MgHgCu8P4 (C2/m) by PET-OMAD-S (machine-learned potential) -> compression modulus 76 GPa
CrB-type ScSi, W incorporated on the Sc sublattice, site fraction 1/14 by HISS -> density of states N(E) averaged over approximately EF ± 0.4 eV 0.364 states/eV per atom
VCoNi₂ (No. 123) by DFT-HSE06 (remark: doubtful: it includes the strain energy of another functional's geometry) -> mixing energy relative to VCo₃ and VNi₃ in the Pm3̄m structure 34.29 meV per atom
YBiO₄ (No. 15) by MACE-MPA-0+D3(BJ) (machine-learned potential) -> compression modulus 126 GPa
Gd₂ZnO₄ (No. 12) by SOGGA11 -> calculated largest energy gap near the Fermi level 3.196 eV, calculated energy separation between the highest filled and lowest empty states 3.196 eV
scheelite-type SrMoO₄ (No. 88), Sc incorporated on the Sr sublattice, site fraction 1/4 by DFT-HSE06 (remark: doubtful: it includes the strain energy of another functional's geometry) -> substitutional energy 1.5 eV
SrAuSi (No. 187), Pb incorporated on the Si sublattice, site fraction 1/8 by MACE-MPA-0 (machine-learned potential) -> substitutional energy 0.4 eV
Cd4AlZn7S12 (Cm), close pair by r2SCAN+D3(BJ) -> calculated largest energy gap near the Fermi level 1.730 eV, calculated energy separation between the highest filled and lowest empty states 0.000 eV
Hf3Rh2PdAl3 (P-62m) by DFT-r2SCAN -> average volume per atom 17 Å³/atom
Pt₂CuZn (No. 123) by DFT-PBEsol (remark: doubtful: the average over energy may be far from the value at the Fermi level itself, and can even change the other way) -> density of states N(E) averaged over approximately EF ± 0.4 eV 0.585 states/eV per atom
NaSr₃Sb₂H (No. 71) by r2SCAN+D3(BJ)+SOC (remark: doubtful: it includes the strain energy of another functional's geometry) -> formation energy per atom -1.1 eV atom⁻¹
TiCo₅Al₄ (No. 123) by DFT-r2SCAN (remark: doubtful) -> VRH shear modulus G 105.9 GPa, VRH Young's modulus 265.0 GPa, elastic constant C11 262.8 GPa, elastic constant C12 119.6 GPa, elastic constant C13 136.3 GPa, elastic constant C33 287.1 GPa
Zn3S2Se (P31m), (10-10) surface, 11.5 Å film by DFT-r2SCAN -> calculated lowest direct band-gap energy E_dir 2.835 eV
MgAg3Zn3, (0001) film, about 9 Å thick (on the ordered crystal's own axes) by DFT-HSE06 -> calculated energy gap 0.0 eV
BaCo₂Si₂ (No. 139) by MACE-MPA-0 (machine-learned potential) -> average volume per atom 19 Å³/atom
(100)-oriented LiO₃ surface (No. 44), t_film = 6.8 Å by DFT-HSE06 (remark: doubtful: it includes the strain energy of another functional's geometry) -> γ_surf 0.2 J/m²
InAl4P2As3 (Imm2), (100) surface, 6.0 Å film by DFT-HSE06 -> E_vac − E_CBM 4.8 eV
RhAl₅ (No. 140), Ge incorporated on the Al sublattice (2-fold site), site fraction 1/20 by DFT-r2SCAN -> density of states N(E) averaged over approximately EF ± 0.4 eV 0.262 states/eV per atom
CsPbCO₃F (No. 187), Ge incorporated on the C sublattice, site fraction 1/6 by MACE-MPA-0 (machine-learned potential) (remark: doubtful: the cell's symmetry or starting geometry may have kept it from a lower structure) -> substitutional energy 1.9 eV
Hf₄Ir₃RhAs₄ (No. 215) by DFT-r2SCAN -> compression modulus 174 GPa
YGa₂Sb (No. 123), neutral interstitial H atom, 32-atom simulation cell, with respect to the elemental phases by DFT-PBEsol -> formation energy 1.0 eV
Ti₃V, film, in (110) orientation,, approx. thickness 11 Å, Hf instead of the outermost Ti by DFT-r2SCAN (remark: doubtful: the average over energy may be far from the value at the Fermi level itself, and can even change the other way) -> density of states N(E) averaged over approximately EF ± 0.2 eV 1.177 states/eV per atom
(110)-oriented NbW₄ surface (No. 12), t_film = 8.5 Å by SCAN+rVV10 -> work function Φ 4.6 eV
EuPtGe (No. 198) by DFT-r2SCAN -> magnetization M 2.3 Bohr magnetons per atom